Simulation summary

wurtzite AlN, point defect As_Al, charge -1, spin 1/2, about Cs symmetry, nucleus: Al with 4 N at 1.88 to 1.90 Å, 5.07 Å from the atom with the most spin, mean of 2 alike
functional: r2SCAN on HSE06 geometries
remark: this charge is never the stable one; the isotropic part lacks core polarization
isotropic ²⁷Al HFCC: 11.4 MHz
²⁷Al anisotropic hyperfine constant b (A∥ = a + 2b): 0.84 MHz

alpha-Al2O3 (R-3c), In on Al's site, charge -1, spin 1/2, about C3 symmetry, nucleus: Al with 6 O at 1.85 to 1.99 Å, 4.84 Å from the atom with the most spin, mean of 3 alike
functional: DD-PBE0 on HSE06 geometries
remark: this charge is never the stable one; the isotropic part lacks core polarization
isotropic ²⁷Al HFCC: 10.3 MHz
²⁷Al anisotropic hyperfine constant b (A∥ = a + 2b): 0.35 MHz